Simulation summary

The reaction PH2C(CH3)3(g) → PHC(CH3)3* + H* (dissociative adsorption) at the two atoms of one dimer (bare As and bare As) on clean InAs(001) beta2(2x4) (first-layer dimer, supercell area 2.96 nm²) was studied in rev-vdW-DF2//r²SCAN+rVV10 (remark: r2SCAN+rVV10 missed its lab check on barriers; the adsorbed state is at another site), where its forward reaction barrier from the adsorbed state equals 1.65 eV.